Simulation summary

SnClBr<sub>2</sub> + Cl⁺ + 2e⁻ channel in the electron ionization of gas-phase SnCl<sub>2</sub>Br<sub>2</sub>; PBE0-D3(BJ)//ωB97X-D3(BJ) (remark: not checked against measurements); thermochemical threshold energy at 0 K: 16.40 eV
the gas-phase dissociative electron attachment e⁻ + PO2I → PO2 + I⁻; B2GP-PLYP-D3(BJ)//ωB97X-D3(BJ) (remark: not checked against measurements); thermochemical threshold energy at 0 K: -0.77 eV
gas-phase dissociative electron attachment e⁻ + Si(tBu)Cl3 → Si(tBu)Cl2 + Cl⁻; B2GP-PLYP-D3(BJ)//ωB97X-D3(BJ) (remark: not checked against measurements); thermochemical threshold energy at 0 K: 1.23 eV
dissociative electron capture by ReO<sub>2</sub>(OH) in the gas phase giving ReO<sub>2</sub> + OH⁻; ωB97M-V//ωB97X-D3(BJ) (remark: not checked against measurements); thermochemical threshold energy at 0 K: 3.54 eV
the gas-phase ion-pair formation e⁻ + MoF4Cl2 → MoF3Cl2⁺ + F⁻ + e⁻; ωB97M-V//ωB97X-D3(BJ) (remark: not checked against measurements); thermochemical threshold energy at 0 K: 9.42 eV
gas-phase dissociative electron attachment e⁻ + PH2Ph → PH2 + Ph⁻; r²SCAN-D4//ωB97X-D3(BJ) (remark: not checked against measurements); thermochemical threshold energy at 0 K: 2.34 eV
gas-phase dissociative ionization e⁻ + WCl5(OEt) → WCl5 + OEt⁺ (rearranged) + 2 e⁻; r²SCAN-D4//ωB97X-D3(BJ) (remark: not checked against measurements); thermochemical threshold energy at 0 K: 9.39 eV
gas-phase electron-impact dissociative ionization e + AlCl<sub>2</sub> → AlCl⁺ + Cl + 2e; ωB97M-V//ωB97X-D3(BJ) (remark: not checked against measurements); thermochemical threshold energy at 0 K: 12.13 eV
gas-phase dissociative electron attachment e⁻ + Te(OMe) → Te + OCH3⁻; CCSD(T)//ωB97X-D3(BJ) (remark: not checked against measurements); thermochemical threshold energy at 0 K: 0.60 eV
SbO + Br⁺ + 2e⁻ channel in the electron ionization of gas-phase SbOBr; B2GP-PLYP-D3(BJ)//ωB97X-D3(BJ) (remark: not checked against measurements); thermochemical threshold energy at 0 K: 14.50 eV
Re⁺ + I⁻ ion-pair channel in gas-phase electron–ReI collisions; B2GP-PLYP-D3(BJ)//ωB97X-D3(BJ) (remark: not checked against measurements; a ground state's spin is unsure); thermochemical threshold energy at 0 K: 6.89 eV
the gas-phase dissociative ionization e⁻ + Co(CO)2(NO)(NCMe) → Co(CO)2(NO) + MeCN⁺ + 2 e⁻, NCMe: acetonitrile; B2GP-PLYP-D3(BJ)//ωB97X-D3(BJ) (remark: not checked against measurements); thermochemical threshold energy at 0 K: 13.15 eV
gas-phase DEA reaction CoH(CO)<sub>3</sub> + e⁻ → Co(CO)<sub>3</sub>⁻ + H; B2GP-PLYP-D3(BJ)//ωB97X-D3(BJ) (remark: not checked against measurements; the double hybrid and the other functionals disagree); thermochemical threshold energy at 0 K: -1.50 eV
the gas-phase dissociative ionization e⁻ + AlBr3(SMe2) → AlBr2(SMe2) + Br⁺ + 2 e⁻; B2GP-PLYP-D3(BJ)//ωB97X-D3(BJ) (remark: not checked against measurements); thermochemical threshold energy at 0 K: 16.16 eV
the gas-phase ion-pair formation e⁻ + HfCl3(StBu) → HfCl3⁻ + StBu⁺ (rearranged) + e⁻; PBE0-D3(BJ)//ωB97X-D3(BJ) (remark: not checked against measurements); thermochemical threshold energy at 0 K: 9.02 eV
the gas-phase dissociative electron attachment e⁻ + Si(nPr)(OMe)2 → Si(nPr)(OMe) + OCH3⁻; ωB97M-V//ωB97X-D3(BJ) (remark: not checked against measurements); thermochemical threshold energy at 0 K: 1.72 eV
gas-phase dissociative ionization e⁻ + Hf(NMe2)(OH) → Hf(OH) + NMe2⁺ + 2 e⁻; PBE0-D3(BJ)//ωB97X-D3(BJ) (remark: not checked against measurements; a ground state's spin is unsure; the ion is taken intact, though it has a lower isomer); thermochemical threshold energy at 0 K: 12.49 eV
gas-phase dissociative ionization e⁻ + BH2(vinyl) → BH(vinyl) + H⁺ + 2 e⁻; ωB97M-V//ωB97X-D3(BJ) (remark: not checked against measurements); thermochemical threshold energy at 0 K: 17.82 eV
gas-phase DEA reaction PtOF<sub>2</sub> + e⁻ → PtOF⁻ + F; CCSD(T)//ωB97X-D3(BJ) (remark: not checked against measurements); thermochemical threshold energy at 0 K: -1.04 eV
Zr(OH) + F⁺ + 2e⁻ channel in the electron ionization of gas-phase ZrF(OH); PBE0-D3(BJ)//ωB97X-D3(BJ) (remark: not checked against measurements; a ground state's spin is unsure); thermochemical threshold energy at 0 K: 24.17 eV
gas-phase dissociative ionization e⁻ + BMe(NMe2) → BMe⁺ + NMe2 + 2 e⁻; r²SCAN-D4//ωB97X-D3(BJ) (remark: not checked against measurements); thermochemical threshold energy at 0 K: 12.69 eV
gas-phase dissociative ionization e⁻ + GaH2(OtBu) → GaH(OtBu)⁺ + H + 2 e⁻; r²SCAN-D4//ωB97X-D3(BJ) (remark: not checked against measurements); thermochemical threshold energy at 0 K: 9.97 eV
the gas-phase ion-pair formation e⁻ + TiCl4(AsH3) → TiCl3(AsH3)⁺ + Cl⁻ + e⁻; PBE0-D3(BJ)//ωB97X-D3(BJ) (remark: not checked against measurements); thermochemical threshold energy at 0 K: 7.28 eV
gas-phase DEA reaction ZrCl<sub>2</sub> + e⁻ → ZrCl⁻ + Cl; r²SCAN-D4//ωB97X-D3(BJ) (remark: not checked against measurements); thermochemical threshold energy at 0 K: 4.39 eV